DFT results

crystal  system  theory  remark  log10(r$_{net}$ / s⁻¹) per site at 150 °C, competing reactions neglected  log10(r$_{net}$ / s⁻¹) per site at 250 °C, competing reactions neglected  log10(r$_{net}$ / s⁻¹) per site at 350 °C, competing reactions neglected
a-SiO$_2$ (4.1 OH/nm²)  reaction O-[C5H13O2Si]* + Hf(NMe2)4 → O-Hf(NMe2)3* + [C5H13O2Si]NMe2 (Hf(NMe2)4 = tetrakis(dimethylamido)hafnium) at a full inhibitor layer of trimethoxy(propyl)silane (bound by Si(nPr)(OMe)3 + H* → SiC5H13O2* + CH4O; 2.8 per nm²), 1.45 nm² surface unit cell, gas-phase pressure of 10 Pa  transition-state theory on r2SCAN+rVV10  not checked against measurements; one patch of a glass that a learned potential made; the slab has a lower form; with estimated vibrations  -29.9  -25.3  -22.0